formula & symmetry & case & method & remark & ΔE_sub [eV] \\
\hline
La3Y & P63/mmc & Lu substituting for Y, 1 in 6 & PBE & - & 0.01 \\
GaIrLi2 & F-43m & Ga-site Zn, 1 of 8 replaced & LDA & doubtful: it includes the strain energy of another functional's geometry & 0.96 \\
S4Se4TaW3 & P3m1 & W-site Nb (site 3 of 3), 1 of 9 replaced & SevenNet-0 (machine-learned potential) & doubtful: it includes the strain energy of another functional's geometry & -0.50 \\
GeSi11 & P3m1 & Ge-site N, 1 of 4 replaced & PBE & doubtful: it includes the strain energy of another functional's geometry & 1.29 \\
rock-salt ScN & Fm-3m & C substituting for N, 1 in 16 & SevenNet-l3i5 (machine-learned potential) & - & 3.21 \\
ordered Ge1.5Si1.5N4 & Cc & Ge-site Sb (site 2 of 3), 1 of 6 replaced & PBEsol & - & 3.66 \\
ordered MoS0.5Te1.5 & P3m1 & Te-site As (site 2 of 3), 1 of 12 replaced & SevenNet-0 (machine-learned potential) & doubtful: it includes the strain energy of another functional's geometry & 0.07 \\
WMoO6 & Pm & Ta substituting for W, 1 in 4 & rVV10 & doubtful & -0.13 \\